optB88-vdW//rev-vdW-DF2 gives hydrogen abstraction from N2H4* by acac*, yielding NH2NH* and Hacac*, on Ru(0001) (Hacac: acetylacetone (enol), acac: acetylacetonate) (remark: the same calculation in rev-vdW-DF2 missed its lab check; close to its periodic image, so may depend on the cell's size; a lower minimum lies just before the saddle) an activation energy relative to the separately adsorbed reactants of 0.14 eV.

ωB97M-V//PBE0-D3(BJ) predicts that the gas-phase reaction BMe2(NHMe) → BMe2 + NHMe (remark: not checked against measurements) has a DH_298 (bond dissociation enthalpy) of 548.9 kJ/mol, a reaction free energy at 298 K and 1 bar of 493 kJ/mol, a reaction free energy at 500 K and 1 bar of 453 kJ/mol and a reaction free energy at 700 K and 1 bar of 414 kJ/mol.